Q: What does r2SCAN give for Mn incorporated on the Zn sublattice (site 4 of 4) in CdO3Zn2 [Cm, No. 8] (25% Mn doping)?
A: The cell parameter a is 12.35 Å, the unit-cell edge length b is 3.358 Å, the lattice constant c is 8.048 Å, the mean dopant–neighbour distance over the 4 closest atoms is 2.031 Å and the lattice volume change on a per-atom basis is 1.894 %.

Task: estimate the PBE result for BaSeS [Cc].
Answer: average electron effective mass 0.31 m_0

Task: estimate the HSE03 result for the (11-20) surface of AsIn3P2 [P3m1, No. 156] (10.5 Å slab).
Answer: calculated minimum direct band gap 1.523 eV

Q: What does rev-vdW-DF2 give for the (100) surface of Pt2Mo-type VNi2 [Immm] (7.5 Å film)?
A: The work function Φ is 4.69 eV.

Task: estimate the PBE result for CuZnCdScS4 [I-4].
Answer: volume 22.1 Å³/atom

Measurements on undoped HfO2 (monoclinic, P21/c) find a band gap of 6.0 eV (approximate).
Task: estimate the PBEsol result for a neutral Hf vacancy in m-HfO2 (24 atoms per supercell).
Answer: calculated widest DOS gap near the Fermi level EF 3.796 eV and calculated HOMO-LUMO energy gap ΔEHL 0.000 eV

Q: What does MACE-MPA-0 (machine-learned potential) give for ordered In0.5Al1.5O3 [R3, No. 146]?
A: The enthalpy of formation is -2.75 eV per atom.

Q: What does PET-OMAD-S (machine-learned potential) give for Ba2BiSbZn [Ima2, No. 46]?
A: The volume is 35.6 Å³/atom.